r2SCAN molecular dynamics predicts that the recoil ejection of HfCl2 from the surface of rearranged form of bare monoclinic HfO2(001), then modified (added HCl: 5.7 per nm²) (kick along the outward normal to the group HfCl2 as a whole with ligands that it shared with its neighbours, which has 5 Hf-O and 1 Cl-Hf bonds to the surface and whose Hf lies 2.20 Å below the highest atom, 1.06 nm² cell at 0 K) (remark: not checked against measurements; may be off, as the trajectory didn't conserve energy well) has an estimated final outward KE of escaped HfCl₂(OH)₂ following a recoil of 10.75 eV of 0.28 eV.